BInN2 (space group I-42d); r²SCAN; effective mass of electrons: 0.32 m_e
ordered Mg0.5Zn0.5O (space group P4/mmm), [001], [100] shear strain component = +3%; PBE+D3(BJ); effective mass of electrons: 0.23 m_e
BGaP2 (space group P-4m2); PBEsol (remark: doubtful: the gap is so narrow that the bands may be inverted); effective mass of electrons: 0.25 m_e
InAlPAs (space group Pmm2), (001)-plane biaxial strain: -1.5%, cell clamped out of plane; RPBE; effective mass of electrons: 0.10 m_e
ZrSnS4 (space group I-4); PBE (remark: doubtful: it relaxed to a cell whose proportions differ from the given one's by over 8%); effective mass of electrons: 0.66 m_e
beryllium sulfate (BeSO4) (space group I-4), (001)-plane biaxial strain: +2.4%, cell clamped out of plane; GLLB-SC; effective mass of electrons: 0.66 m_e
wurtzite boron phosphide, (11-20) in-plane biaxial strain of +0.8%; LDA; effective mass of electrons: 0.33 m_e [expt.: unstrained BP (zincblende, F-43m): electron mass 0.67 m_e (300 K)]
BeZnS2 (space group P-4m2), -1.2% uniaxial strain along [100]; r²SCAN; effective mass of electrons: 0.40 m_e
AlGa3N4 (space group P-43m); MS2; effective mass of electrons: 0.20 m_e
ordered AlP0.5Sb0.5 (space group P3m1), at 2 gigapascals; PBE; effective mass of electrons: 0.17 m_e
PbFCl-type BaFCl; PBE; effective mass of electrons: 0.58 m_e
calcite-type magnesium carbonate, (0001) in-plane biaxial strain of -1%; PBEsol; effective mass of electrons: 1.18 m_e